MgSr₂Se₃ (space group Immm, #71)
functional: PBEsol
E_f: -1.74 eV/atom

H₃S₂ (space group P1, #1)
functional: LDA
remark: doubtful: it includes the strain energy of another functional's geometry
E_f: -0.22 eV/atom

NbZr₄C₄ (space group I4/m, #87)
functional: MS1
E_f: -0.78 eV/atom

Fe3Co4Pd (space group Pm)
functional: r2SCAN
remark: doubtful: it includes the strain energy of another functional's geometry
E_f: -0.05 eV/atom